First-principles data

Compound; Space group; Theory; Formation energy [eV per atom]
NbOsSb; F-43m; HSE06; -0.5
MoNi3; Pm-3n; HSE06; 0.1